Simulation summary

Compound, System, Method, Remark, Surface stress f along the 6.69 Å cell axis (f > 0 for tension) [N/m], Surface stress perpendicular to the 6.69 Å cell edge (tensile positive) [N/m], Magnitude of the surface shear stress along the 6.69 Å cell edge [N/m]
vacuum-separated HfO₂ (1̄11) slab containing 5 cation layers and constructed from the monoclinic structure (space group P21/c), with 2 × (O replaced by 2 F) on each face per 44 Å² cell, r2SCAN+rVV10, not checked against measurements, 1.54, 0.29, 1.54